At the DFT-r2SCAN level, the (001) surface of Pr4W8Si8C3 (space group P4/mmm) shows a surface energy of 1.60 J/m2. According to DFT-r2SCAN, the (301) surface of Ta2VB2 (space group P4/mbm) has a surface energy of 3.79 J/m2. At the DFT-r2SCAN level, a Bi₃Rh₂CoHf₃(001) slab (space group I-4m2, #119) (no spin) (remark: may be polar) shows a surface energy of 1.57 J/m2. According to DFT-r2SCAN, a Sc₂GeSiO₂(100) slab (space group P-4m2, #115) has a surface energy of 1.08 J/m2. At the r2SCAN+rVV10 level, a PrK₂SbS₄(001) slab (space group P2₁, #4) shows a surface energy of 0.43 J/m2. At the DFT-PBEsol level, the (100) surface of Li3NiIr5Zn (space group Cm) (no spin) shows a surface energy of 1.67 J/m2. At the DFT-r2SCAN level, a hexagonal RhB(10-12) slab shows a surface energy of 1.97 J/m2. According to r2SCAN+rVV10, the (001) surface of TlI2 (space group P21/c) has a surface energy of 0.18 J/m2.